DFT results

Task: estimate the DD-RSH-CAM with spin-orbit coupling result for HgMgTe2 in R3m, rhombohedral.
Answer: computed difference between the lowest direct and fundamental band gaps (E_dir − E_g) in DD-RSH-CAM 0.00 eV

Q: What does DD-RSH-CAM with spin-orbit coupling give for Ga2Mg2Te2S3 in P-3m1, trigonal?
A: The computed difference between the lowest direct and fundamental band gaps (E_dir − E_g) in DD-RSH-CAM is 0.93 eV.

Task: estimate the DD-RSH-CAM result for SnHo2I2 in R-3m, rhombohedral (remark: 4f levels left out).
Answer: computed difference between the lowest direct and fundamental band gaps (E_dir − E_g) in DD-RSH-CAM 0.55 eV

Task: estimate the DD-RSH-CAM with spin-orbit coupling result for Zn2GeSe4 in I-42m, tetragonal.
Answer: computed difference between the lowest direct and fundamental band gaps (E_dir − E_g) in DD-RSH-CAM 0.01 eV